First-principles data

MeCHO adsorbed on bare TiN(100), molecular adsorbate, areal density 0.86 nm⁻² by r²SCAN+rVV10 => Q_Bader(adsorbate), net -0.99 e, work function change upon adsorption 0.53 eV